Calculated properties

## 4H-silicon carbide, iridium at an interstitial site (Ir$_{\mathrm{i}}$), 4H polytype, charge +1, atom: Ir with 3 C at 1.83 to 2.16 Å and 4 Si at 2.18 to 2.46 Å, part of the defect
r²SCAN ΔSCF results
remark: such values missed their lab check, which had only other elements; the frozen core may make Ir's shifts too large
core-level Ir 4f binding-energy shift (relative to Ir on Si's site at charge +1): -0.97 eV
initial-state part of the Ir 4f shift (relative to Ir on Si's site at charge +1): -1.07 eV
final-state (screening) part of the Ir 4f shift (relative to Ir on Si's site at charge +1): 0.10 eV